Crystal	System	Functional	Remark	Result
Al single adatom on one-layer MoS2, 3% biaxial stretch	-	HSE06+D3(BJ)//r2SCAN+rVV10	the same calculation in r2SCAN+rVV10 missed its lab check on metal adatoms; the program warned about an electronic state; may depend on the cell and k-mesh	E_ads (vs. isolated atom, negative = bound) -2.210 eV
amorphous In-Ga-Zn oxide (In:Ga:Zn = 5:1:6)	defect-free, quenched sample 7	r2SCAN ΔSCF	such values missed their lab check; a learned potential made the glass	Δ[E_B(O 1s) − E_B(In 3d)] (mean binding energies, relative to crystalline In2O3) -0.08 eV; shift in mean XPS binding energy difference (O 1s − Ga 2p), referenced to crystalline β-phase Ga2O3 -0.41 eV; Δ[E_B(O 1s) − E_B(Zn 2p)] (mean binding energies, relative to crystalline ZnO) -0.46 eV